Compound  Space group  Theory  Remark  Result
C$_{38}$H$_{34}$Br$_{2}$P$_{2}$Pd  P$\bar{1}$, no. 2  r2SCAN+rVV10 shifted to the HSE06 gap  -  refractive index at 589 nm (at 39° from b) 1.91; refractive index at 589 nm (at 29° from c) 1.92; refractive index at 589 nm (at 49° from a) 1.95
MgMnO$_{4}$  C222$_{1}$, no. 20  r2SCAN+U  -  reflectance (450 nm) 17 %; reflectance (550 nm) 20 %; reflectance (633 nm) 21 %; reflectance (650 nm) 20 %
YbSnTeO$_{6}$  P312, no. 149  r2SCAN  -  energy of formation -1.95 eV per atom
Na$_{5}$FeO$_{4}$  Pbca, no. 61  r2SCAN+U  -  electron mass (along b) 0.50 m_e; electron mass (along a) 0.51 m_e; electron mass (along c) 0.51 m_e
BaNpF$_{6}$  Fm$\bar{3}$m, no. 225  r2SCAN shifted to the HSE06 gap  -  refractive index at long wavelengths 1.36; electronic permittivity 1.85; refractive index at 589 nm 1.37; Abbe number 76; onset of direct absorption at 1 per μm 8.01 eV; computed onset above band gap 3.76 eV
Sr$_{2}$ScGaO$_{5}$  Cmc2$_{1}$, no. 36  r2SCAN  -  electron density of states mass 0.44 m_e; effective density of conduction states at 300 K 7.4e+18 per cm³; distance to the next conduction band 0.52 eV; hole mass 2.9 m_e; hole density of states mass 3.2 m_e; effective density of valence states at 300 K 1.5e+20 per cm³
Pd$_{14}$CuAl  Amm2, no. 38  r2SCAN  -  net moment 0.20 μB per atom
CaTaO2N  P21/c  r2SCAN  -  electron density of states mass 0.79 m_e; effective density of conduction states at 300 K 1.8e+19 per cm³; distance to the next conduction band 0.00 eV; hole mass 0.68 m_e; hole density of states mass 1.5 m_e; effective density of valence states at 300 K 4.6e+19 per cm³
PbIn$_{2}$Br$_{2}$Cl$_{2}$  C2/m, no. 12  r2SCAN+rVV10  -  mean Bader basin volume (Pb) 24.2 Å³; mean Bader basin volume (In) 29.8 Å³; mean Bader basin volume (Br) 40.8 Å³; mean Bader basin volume (Cl) 31.6 Å³
V$_{3}$NiRu$_{4}$  I4/mmm, no. 139  r2SCAN  metallic, and in good metals electrons carry most of the heat  bulk over shear modulus 2.33; longitudinal sound speed 6.51 km/s; transverse sound speed 3.40 km/s; mean sound speed 3.80 km/s; Debye temperature 481 K; minimum lattice thermal conductivity 1.3 W/(m K)
Ag2GaSe2S  Cc  r2SCAN  -  plasma frequency 2.06 eV; rms Fermi velocity 2.45 ×10⁵ m/s; resistivity times mean free path 32.3 ×10⁻¹⁶ Ω m²; lowest plasma frequency 1.76 eV; highest plasma frequency 2.37 eV; resistivity times mean free path along best axis 23.4 ×10⁻¹⁶ Ω m²
Ca$_{2}$Mg$_{2}$Bi$_{3}$  C2/m, no. 12  r2SCAN+rVV10  -  nearest neighbours (Mg–Bi) 2.89 Å; nearest neighbours (Ca–Bi) 3.22 Å